| Compound | System | Functional | Remark | top of the proposed energy profile, referenced to the adsorbed reactant [eV] |
|---|---|---|---|---|
| surface reaction IrCl(CO)₃* → Ir(CO)₃* + Cl* over IrSi(011), Si-terminated, axes b < a < c, with a preadsorbed Si density of 7.6 per nm² | 1.57 nm² cell | RPBE//rev-vdW-DF2 | an adsorbed state may be short-lived; it may split as it lands; no saddle, as the path falls straight to the products; the top lies below the separated reactants or products | -0.29 |